Task: estimate the DFT-r2SCAN result for Pr2NiGa12 (P4/nbm, no. 125).
Answer: compression modulus 79 GPa

Task: estimate the DFT-r2SCAN result for Nb2VB6 (P6/mmm, no. 191).
Answer: interband imaginary permittivity ε″ at 0.5 eV 119, interband imaginary permittivity ε″ at 0.75 eV 65, interband imaginary permittivity ε″ at 1 eV 42, interband imaginary permittivity ε″ at 1.25 eV 30, interband imaginary permittivity ε″ at 1.5 eV 23 and interband imaginary permittivity ε″ at 2 eV 15

Q: What does DFT-r2SCAN give for LiGeSbSe3 (P3m1, no. 156)?
A: The mh (∥ ab) is 0.58 m0 and the c-axis hole effective mass is 0.69 m0.

Q: What does DFT-r2SCAN give for La2Cu4SnGe3 (P-4m2)?
A: The intraband plasma frequency is 4.38 eV, the vF,rms is 6.20 ×10⁵ m/s, the bulk resistivity × electron mean free path is 16.9 ×10⁻¹⁶ Ω m², the smallest principal plasma frequency is 3.48 eV, the maximum plasma frequency is 4.76 eV and the figure of merit ρλ along the optimal transport axis is 14.3 ×10⁻¹⁶ Ω m².

Task: estimate the r2SCAN+rVV10 result for CsErZnSe3 (Cmcm).
Answer: cesium 5p occupation number per atom 6.0, VBM-referenced center of mass of the occupied Cs 5p partial DOS -7.98 eV, erbium 5d occupation number per atom 1.9, zinc 3d occupation number per atom 10, VBM-referenced center of mass of the occupied Zn 3d partial DOS -6.45 eV and selenium 4p occupation number per atom 4.9

Q: What does DFT-r2SCAN give for BaTi(AsO4)2 (C2/m, no. 12)?
A: The elastic constant C11 is 82.2 GPa, the elastic constant C12 is 46.4 GPa, the elastic constant C13 is 21.7 GPa, the elastic constant C22 is 192 GPa, the elastic constant C23 is 46.5 GPa and the elastic constant C33 is 106 GPa.

Q: What does r2SCAN shifted to the HSE06 gap give for GaAl3N4 (Cm, no. 8)?
A: The direct absorption onset at α = 1 μm⁻¹ is 4.94 eV, the calculated absorption threshold measured from the band-gap energy is 0.05 eV, the direct absorption onset at α = 10 μm⁻¹ is 5.73 eV, the absorption coefficient at 589 nm from direct transitions is 0.00 per μm and the limiting efficiency of a 0.5-micrometre-thick solar cell based on the direct absorption spectrum is 0.0 %.

Task: estimate the DFT-r2SCAN result for Sc4Ag3Ga (P4/mmm, no. 123).
Answer: intraband plasma frequency 4.04 eV, vF,rms 4.26 ×10⁵ m/s, bulk resistivity × electron mean free path 13.6 ×10⁻¹⁶ Ω m², smallest principal plasma frequency 3.22 eV, maximum plasma frequency 4.39 eV and figure of merit ρλ along the optimal transport axis 11.8 ×10⁻¹⁶ Ω m²

Task: estimate the DFT-r2SCAN result for CaPdZn3 (Cmcm, no. 63).
Answer: magnitude of CQ(Pd) 30.6 MHz and highest nuclear quadrupole resonance frequency of palladium 9.04 MHz

Task: estimate the DFT-r2SCAN result for Ta5B2As (I4/mcm, no. 140).
Answer: EFG tensor eigenvalue Vzz for B 0.72 ×10²¹ V/m², B-site field-gradient asymmetry parameter 0.25, magnitude of CQ(B) 0.711 MHz, highest nuclear quadrupole resonance frequency of boron 0.359 MHz, EFG tensor eigenvalue Vzz for As 7.04 ×10²¹ V/m² and As-site field-gradient asymmetry parameter 0.00

Q: What does DFT-r2SCAN give for BaRh2Zn5 (Immm, no. 71)?
A: The width of the energy range where the principal components of Re ε differ in sign is 0.00 eV and the average interband contribution to Im(ε) in the 800–2500 nm range is 33.

In the lab, Ba2GeO4 (orthorhombic, Pnma) shows a refractive index of 1.83 (at 589 nm, least principal value) and a refractive index of 1.87 (at 589 nm, greatest principal value).
Task: estimate the r2SCAN shifted to the HSE06 gap result for barium orthogermanate (Pna2_1, no. 33).
Answer: RI at 589 nm (along a) 1.88, refractive index at 589 nm for light polarized along b 1.84 and refractive index n in the crystallographic c direction at λ = 589 nm 1.84

Task: estimate the DFT-r2SCAN result for Zr4ZnSi (P4/mcc, no. 124).
Answer: ε1 at 633 nm -2.6 and ε2 at 633 nm 19

Task: estimate the DFT-r2SCAN result for PuMo2Si2C (P4/mmm, no. 123).
Answer: mean atoms-in-molecules (AIM) basin volume for Pu 19.9 Å³, mean atoms-in-molecules (AIM) basin volume for Mo 14.6 Å³, mean atoms-in-molecules (AIM) basin volume for Si 17.2 Å³ and mean atoms-in-molecules (AIM) basin volume for C 10.4 Å³

Task: estimate the DFT-r2SCAN result for Y8Ni (P-62m, no. 189).
Answer: net spin moment 0.0 μ_B/atom

Task: estimate the DFT-r2SCAN result for Ti2FeCoSb2 (P-4m2) (remark: metallic, and in good metals electrons carry most of the heat).
Answer: ratio of bulk modulus to shear modulus 1.74, vl 5.60 km/s, S-wave velocity VS 3.19 km/s, average elastic wave velocity vm 3.55 km/s, θ_Debye 409 K and κL,min 1.0 W m⁻¹ K⁻¹